{"compound": "a-Si₃N₄ surface at coverages of 4.3 nm⁻² for NH₂ and 4.3 nm⁻² for NH", "system": "I atom (bonded to Si of the surface; accepting an H bond from N) of reacted HfI4 (split into HfI3 (on N) and I (on Si)), surface coverage 0.86 nm⁻²", "method": "r²SCAN+rVV10", "remark": "one small patch, and a learned potential made the glass; the surface is metastable, as it has a lower form; other products may be lower", "adsorbate–substrate bond distance d(I–Si) [Å]": 2.46, "acceptor···H separation in the H bond accepted from N–H [Å]": 2.84, "vertical offset Δz from the highest non-H atom of the pre-adsorption surface [Å]": 0.8}
{"compound": "Ru(0001) with 1 ML of H in fcc sites", "system": "I atom (in I3Si; bonded to Si; one of 3 alike) of reacted SiI4 (split into I3Si (on Ru) and I (on Ru)), surface coverage 0.99 nm⁻²", "method": "r²SCAN+rVV10", "remark": "other products may be lower", "iodine–silicon bond length [Å]": 2.51, "vertical offset Δz from the highest non-H atom of the pre-adsorption surface [Å]": 3.7}